DFT results

trigonal Sc₂O₂S (P3̄m1, trigonal), under uniaxial strain of -4.5% in the [0001] direction by N12 → strain-induced change in total energy 17.15 meV per atom, uniaxial stress σ (positive in tension) -8.994 GPa
cubic TiCaF₆ (Fm3̄m, cubic), +2% [110] uniaxial strain, lateral dimensions fixed by SevenNet-l3i5 (machine-learned potential) → strain-induced change in total energy 1.974 meV per atom, uniaxial stress σ (positive in tension) 1.714 GPa